First-principles data

crystal, symmetry, case, functional, elastic strain energy [meV/atom], mean in-plane stress σ∥ (positive = tensile) [GPa]
zinc monosulfide (ZnS), P6₃mc, -1.6% biaxial strain in the (0001) plane, GGA-PBEsol, 5.564, -2.666